[r2SCAN+U] triclinic Li₁₀MnFe₆(AsO₄)(PO₄)₇ (space group No. 1): volume = 10.4 Å³/atom